w-Al<sub>0.67</sub>Sc<sub>0.33</sub>N:Y with Y at 8.33% of cation sites, biaxially strained (-1%) (0001) film, single Al<sub>28</sub>Sc<sub>16</sub>Y<sub>4</sub>N<sub>48</sub> SQS, coherent polarization reversal through the layered hexagonal phase; r²SCAN (remark: not checked against measurements); polarization switching barrier: 299.2 meV per formula unit; energy of the polarization-reversed state with respect to the starting state, for a fixed dopant arrangement: 5.1 meV per formula unit
polar orthorhombic HfO<sub>2</sub> (space group Pca2_1) with 6.25% of the cations replaced by La and 3.12% by Mo, stress-free, single Hf<sub>29</sub>La<sub>2</sub>MoO<sub>64</sub> special quasirandom structure, collective polarization reversal through the nonpolar tetragonal intermediate; LDA (remark: not checked against measurements); polarization switching barrier: 46.0 meV per formula unit; energy of the polarization-reversed state with respect to the starting state, for a fixed dopant arrangement: -11.1 meV per formula unit; P<sub>sp</sub> (half the switching charge along c): 54.4 μC/cm²
polar orthorhombic (Pca21) Hf0.5Zr0.5O2 with Y on 6.25% of the cation sites and compensating vacancies on 1.56% of the O sites, (001) film at -2% biaxial strain, one quasi-random Hf15Zr15Y2O63 cell, uniform polarization reversal through the tetragonal structure; GGA-PBEsol (remark: not checked against measurements); polarization switching barrier: 41.2 meV per formula unit; energy of the polarization-reversed state with respect to the starting state, for a fixed dopant arrangement: 16.8 meV per formula unit; P<sub>sp</sub> (half the switching charge along c): 54.5 μC/cm²
polar orthorhombic (Pca21) Hf0.5Zr0.5O2 with La on 6.25% of the cation sites and compensating vacancies on 1.56% of the O sites, (001) film at +2% biaxial strain, one quasi-random Hf15Zr15La2O63 cell, uniform polarization reversal through the tetragonal structure; LDA (remark: not checked against measurements; the tetragonal structure is no minimum here, so the path may pass by others); polarization switching barrier: 56.8 meV per formula unit; energy of the polarization-reversed state with respect to the starting state, for a fixed dopant arrangement: 34.5 meV per formula unit; P<sub>sp</sub> (half the switching charge along c): 43.9 μC/cm²
polar o-ZrO<sub>2</sub> with 3.12% of the cations replaced by C, zero external stress, single Zr<sub>31</sub>CO<sub>64</sub> SQS cell, lowest-lying free (unconstrained) switching path found, 32-f.u. cell; r2SCAN+rVV10 (remark: not checked against measurements); polarization switching barrier: 64.9 meV per formula unit
polar o-ZrO<sub>2</sub> with 12.5% of the cations replaced by Al and 3.12% of the O sites left vacant as compensation, zero external stress, single Zr<sub>28</sub>Al<sub>4</sub>O<sub>62</sub> SQS cell, lowest-lying free (unconstrained) switching path found, 32-f.u. cell; HSE06 on r2SCAN+rVV10 geometries (remark: not checked against measurements; the polar phase is strongly distorted); polarization switching barrier: 104.2 meV per formula unit
w-Al<sub>0.75</sub>Sc<sub>0.25</sub>N:La with La at 8.33% of cation sites, biaxially strained (+1%) (0001) film, single Al<sub>32</sub>Sc<sub>12</sub>La<sub>4</sub>N<sub>48</sub> SQS, coherent polarization reversal through the layered hexagonal phase; LDA (remark: not checked against measurements); polarization switching barrier: 240.3 meV per formula unit; energy of the polarization-reversed state with respect to the starting state, for a fixed dopant arrangement: 23.9 meV per formula unit; P<sub>sp</sub> (half the switching charge along c): 103.8 μC/cm²
polar o-HfO<sub>2</sub> with 3.12% of the cations replaced by Mg and 1.56% of the O sites left vacant as compensation, stress-free, single Hf<sub>31</sub>MgO<sub>63</sub> special quasirandom structure, collective polarization reversal through the nonpolar tetragonal intermediate; GGA-PBEsol (remark: not checked against measurements); polarization switching barrier: 62.3 meV per formula unit; energy of the polarization-reversed state with respect to the starting state, for a fixed dopant arrangement: 8.6 meV per formula unit; P<sub>sp</sub> (half the switching charge along c): 50.5 μC/cm²
w-GaN:La with La at 16.7% of cation sites, (0001) film under -3% biaxial strain, one quasirandom Ga<sub>40</sub>La<sub>8</sub>N<sub>48</sub> supercell, lowest of the unconstrained polarization-reversal paths found, 48 f.u. reversed; r²SCAN (remark: not checked against measurements); polarization switching barrier: 70.3 meV per formula unit
polar o-ZrO<sub>2</sub> with 3.12% of the cations replaced by Mg and 1.56% of the O sites left vacant as compensation, (001) film under +3% biaxial strain, one quasirandom Zr<sub>31</sub>MgO<sub>63</sub> supercell, lowest of the unconstrained polarization-reversal paths found, 32 f.u. reversed; LDA (remark: not checked against measurements; the path passes a structure below both polar states; its saddle is one of uniform reversal); polarization switching barrier: 11.5 meV per formula unit
polar o-Hf<sub>0.5</sub>Zr<sub>0.5</sub>O<sub>2</sub> with 6.25% of the cations replaced by Ga and 1.56% of the O sites left vacant as compensation, unstressed, one Hf<sub>15</sub>Zr<sub>15</sub>Ga<sub>2</sub>O<sub>63</sub> SQS, uniform polarization inversion, SA-type oxygen displacement across the cation planes, Pbcm structure on the path; GGA-PBEsol (remark: not checked against measurements); polarization switching barrier: 140.1 meV per formula unit; energy of the polarization-reversed state with respect to the starting state, for a fixed dopant arrangement: 6.5 meV per formula unit; P<sub>sp</sub> (half the switching charge along c): 70.6 μC/cm²
Ca and Zr co-doped wurtzite AlN (4.17% and 4.17% of cation sites, respectively), stress-free, one Al<sub>44</sub>Ca<sub>2</sub>Zr<sub>2</sub>N<sub>48</sub> SQS, homogeneous ferroelectric reversal along the path through the layered-hexagonal nonpolar reference; HSE06 on r2SCAN+rVV10 geometries (remark: not checked against measurements); polarization switching barrier: 200.2 meV per formula unit